ensemble Monte Carlo (on r2SCAN's valleys corrected by HSE06) predicts that tetragonal ordered ZnSe0.2S0.8 [I-4] (bands: hse06, direction: fastest, kelvin: 300, field: 100, length: 50) has a maximum electron drift velocity of 1.86 10⁷ cm/s, a field strength at which the electron drift velocity rises to 90% of its maximum of 46 kV/cm, an electric field at peak electron drift velocity of 60 kV/cm, a drop in electron drift velocity from its peak to its value at twice the peak field of 35 %, an electron vd (100 kV/cm) of 1.38 10⁷ cm/s and an average electron energy at 100 kV/cm of 0.858 eV. ensemble Monte Carlo (on r2SCAN's valleys corrected by HSE06, with an input set by hand) gives monoclinic AsPRu [P2/m] (bands: hse06, direction: fastest, kelvin: 300, field: 100, length: 50, screening: 0.0055) (remark: with an input chosen by hand) a maximum electron drift velocity of 0.83 10⁷ cm/s, a field strength at which the electron drift velocity rises to 90% of its maximum of 28 kV/cm, a drop in electron drift velocity from its peak to its value at twice the peak field of 8 %, an electron vd (100 kV/cm) of 0.77 10⁷ cm/s, an average electron energy at 100 kV/cm of 0.250 eV and an electron ⟨v⟩ over the first 50 nm travelled at F = 100 kV/cm of 1.09 10⁷ cm/s. ensemble Monte Carlo (on r2SCAN's valleys corrected by HSE06, with an input set by hand) predicts that BaGa2GeS6 [P1] (bands: hse06, direction: fastest, kelvin: 300, field: 100, length: 50, deformation: 0.5) (remark: with an input chosen by hand, still rising where the simulation ends) has a maximum electron drift velocity of 0.71 10⁷ cm/s. ensemble Monte Carlo (on r2SCAN's valleys corrected by HSE06) predicts that weberite calcium pyroantimonate has a maximum electron drift velocity of 2.189 10⁷ cm/s, a field strength at which the electron drift velocity rises to 90% of its maximum of 470 kV/cm, an electron drift mobility in the field direction from Monte Carlo simulation of 110 cm²/(V s), an average electron energy at 100 kV/cm of 0.049 eV, an electron ⟨v⟩ over the first 50 nm travelled at F = 100 kV/cm of 0.76 10⁷ cm/s and an electron vd (100 kV/cm) of 0.80 10⁷ cm/s. ensemble Monte Carlo (on r2SCAN's valleys corrected by HSE06) predicts that tetragonal ordered Mg0.5Cd0.25Zn0.25O [I-42m] (remark: still rising where the simulation ends) has a maximum electron drift velocity of 2.57 10⁷ cm/s. ensemble Monte Carlo (on r2SCAN's valleys corrected by HSE06, with an input set by hand) predicts that Ba2ZnAs2 [Ibam] (bands: hse06, direction: fastest, kelvin: 300, field: 100, length: 50, screening: 0.025) (remark: with an input chosen by hand) has a maximum electron drift velocity of 0.40 10⁷ cm/s, a field strength at which the electron drift velocity rises to 90% of its maximum of 47 kV/cm, a drop in electron drift velocity from its peak to its value at twice the peak field of 16 %, an electron vd (100 kV/cm) of 0.38 10⁷ cm/s, an average electron energy at 100 kV/cm of 0.274 eV and an electron ⟨v⟩ over the first 50 nm travelled at F = 100 kV/cm of 0.53 10⁷ cm/s. ensemble Monte Carlo (on r2SCAN's valleys corrected by HSE06) predicts that hexagonal aluminium monoselenide [P-6m2] has a maximum electron drift velocity of 0.74 10⁷ cm/s, a field strength at which the electron drift velocity rises to 90% of its maximum of 200 kV/cm, an electron drift mobility in the field direction from Monte Carlo simulation of 61 cm²/(V s), an average electron energy at 20 kV/cm of 0.041 eV, an electron ⟨v⟩ over the first 50 nm travelled at F = 20 kV/cm of 0.11 10⁷ cm/s and an electron vd (20 kV/cm) of 0.118 10⁷ cm/s. ensemble Monte Carlo (on r2SCAN's valleys corrected by HSE06) predicts that trigonal ordered AgGa0.5Al0.5O2 [P-3m1] (remark: still rising where the simulation ends) has a maximum electron drift velocity of 2.34 10⁷ cm/s.